O1-NiO2 (P-3m1), +1.5% biaxial strain in the (0001) plane; r2SCAN+rVV10; lowest q = 0 optical phonon frequency ν_opt (minus sign if imaginary): 524.6 1/cm
IrNi₃GeSi₃ (Pm); PET-OMat-S (machine-learned potential); lowest q = 0 optical phonon frequency ν_opt (minus sign if imaginary): 108.0 1/cm
ordered Ga₀.₇₅Al₀.₂₅As (P3m1), uniaxial strain ε = +1.5% along [0001]; GFN1-xTB (tight binding); lowest q = 0 optical phonon frequency ν_opt (minus sign if imaginary): 39.58 1/cm
β-Sn (I4₁/amd); vdW-DF-cx; lowest q = 0 optical phonon frequency ν_opt (minus sign if imaginary): 40.26 1/cm